compound; space group; case; theory; remark; result; observed
Cu₂Ni₃Co₃Nb₄; Pm, No. 6; biaxial ε∥ = -1.6%, (001) plane; hybrid DFT (HSE06); doubtful: this method may have relaxed the cell to another structure than the given one; DOS near EF (about ±0.4 eV) 0.789 states/eV per atom; -
NiCaOS; Cmc2₁, No. 36; -; mTASK; -; DOS near EF (about ±0.4 eV) 0.710 states/eV per atom; -
ZnMn; P4/mmm, No. 123; magnetic ordering: UUD; PBEsol+SOC; -; "DOS near EF (about ±0.4 eV) 1.003 states/eV per atom; highest spin moment of any atom 2.966 Bohr magnetons; maximum absolute m_orb over all atomic sites 0.015 Bohr magnetons; energy difference ΔE with respect to the FM-initialised solution 115.5 meV per Mn atom"; Mn0.50Zn0.50 (alloy, β1, CsCl type, Pm-3m): ordered moment = 3.4 μB (for Mn, canted, total Mn moment, neutron diffraction)
Al₄Pt₂W; R-3m, No. 166; -; mBEEF; -; DOS near EF (about ±0.4 eV) 0.592 states/eV per atom; -
Al₆NiIrRu₄; P4mm, No. 99; -; MS-B86bl; -; DOS near EF (about ±0.4 eV) 0.529 states/eV per atom; -
GaIn₂Zn₂Ge; P-1, No. 2; P-1 configuration, 67% heteroatomic pairs; SOGGA; -; DOS near EF (about ±0.4 eV) 0.361 states/eV per atom; -
Al₂Mg₃Co₆Si; Immm, No. 71; -; DFT (r2SCAN); -; DOS near EF (about ±0.4 eV) 0.417 states/eV per atom; -
Zn₂Ag₂F₇; C2/m, No. 12; -; TM; doubtful: the average over energy may be far from the value at the Fermi level itself, and can even change the other way; DOS near EF (about ±0.4 eV) 0.381 states/eV per atom; -
Pt₃Ta; Pmmn, No. 59; -; DFT (r2SCAN); -; DOS near EF (about ±0.4 eV) 0.503 states/eV per atom; -
Sn₂In₃Ag₃Au₄; R3m, No. 160; -; optPBE-vdW; -; DOS near EF (about ±0.4 eV) 0.349 states/eV per atom; -
Si₂CP₄; Aea2, No. 41; sheared by +1.8% between the [010] and [100] axes; optB88-vdW; -; "DOS near EF (about ±0.4 eV) 0.136 states/eV per atom; strain energy 0.075 meV atom⁻¹; τ_shear 0.060 GPa"; -
Re₂U; P6₃/mmc, No. 194; +1% strain applied along the [0001] axis; rMS-RPBEl; -; DOS near EF (about ±0.4 eV) 1.710 states/eV per atom; -
WAs; Cmcm, No. 63; biaxial ε∥ = +3%, (001) plane; SCAN; -; DOS near EF (about ±0.4 eV) 0.541 states/eV per atom; -
Sn₄VTe₁₀; P-3m1, No. 164; -; DFT-LDA; -; "DOS near EF (about ±0.4 eV) 0.768 states/eV per atom; DOS spin polarization near EF 21.48 %; highest spin moment of any atom 2.369 Bohr magnetons"; -
Sn₃In₃Pd₄; Pm, No. 6; -; DFT (PBEsol); -; "DOS near EF (about ±0.4 eV) 0.373 states/eV per atom; energy relative to the P2/c ordering -3.456 meV atom⁻¹"; -
Ni4CuAgIn6; P2/m; -; vdW-DF2; -; DOS near EF (about ±0.4 eV) 0.459 states/eV per atom; -
SnIn₃Ag₈; R3m, No. 160; -; HSEsol; doubtful: the k-mesh, or the interpolation on it, may be too coarse; DOS near EF (about ±0.4 eV) 0.282 states/eV per atom; -
Pt6Mn5Al; C2/m; -; HSEsol; not the ground state; "DOS near EF (about ±0.4 eV) 0.335 states/eV per atom; DOS spin polarization near EF -20.17 %; highest spin moment of any atom 4.257 Bohr magnetons"; -
Co₄Hf₈As₃P; Cm, No. 8; -; DFT (r2SCAN); -; DOS near EF (about ±0.4 eV) 0.624 states/eV per atom; -
Zn₈Y₃Ca; R3m, No. 160; -; DFT (PBEsol); doubtful: the average over energy may be far from the value at the Fermi level itself, and can even change the other way; DOS near EF (about ±0.4 eV) 0.583 states/eV per atom; -
Zn₂NiO₄; Imma, No. 74; ε_biax = -2.25% in the (010) plane, all other strains zero; DFT (r2SCAN); doubtful: the average over energy may be far from the value at the Fermi level itself, and can even change the other way; DOS near EF (about ±0.4 eV) 0.341 states/eV per atom; -
Zn₃Cr₃O₈; R-3m, No. 166; in the unit cell of Mo₃Zn₃O₈; DFT (r2SCAN); -; "DOS near EF (about ±0.4 eV) 0.456 states/eV per atom; DOS spin polarization near EF 99.95 %; highest spin moment of any atom 2.609 Bohr magnetons"; -
Au9CuAg2; Cmmm; at 8 GPa; vdW-DF-C09; -; DOS near EF (about ±0.4 eV) 0.258 states/eV per atom; -
PdPtRhCr; P4mm, No. 99; biaxial ε∥ = -1.5%, (100) plane; DFT (r2SCAN); -; "DOS near EF (about ±0.4 eV) 0.814 states/eV per atom; highest spin moment of any atom 2.719 Bohr magnetons; strain energy 9.113 meV atom⁻¹; average in-plane stress (tensile positive) -6.902 GPa"; -